r2SCAN+SOC gives In2LuAlSe4S2 (P1) an energy of mixing from In2LuAlS6 and In2LuAlSe6 in the R3 structure of 8.742 meV/atom.